{"formula": "orthorhombic BaSi2", "sg": "Pnma", "case": "temperature: 300, doping: 20", "xc": "scattering in proportion to the density of states in r2SCAN with spin-orbit coupling", "Seebeck coefficient at 300 K and an electron concentration of 10²⁰ cm⁻³ with a scattering rate proportional to the density of states [uV/K]": -62, "S (p = 10²⁰ cm⁻³, T = 300 K, τ⁻¹ ∝ DOS) [uV/K]": 60}